According to B3LYP-D3(BJ) saddle energies with OrbMol vibrations in Eyring rates, HF assisted by trifluoroacetic acid at T = 200 °C and P = 3000 Pa (remark: the pressure is the additive's, beside 1,000 Pa of HF) has a relative contribution of the additive-assisted pathway to the total nitride etch rate of 0.98 and a log (base 10) of the selectivity factor for nitride of 5.51.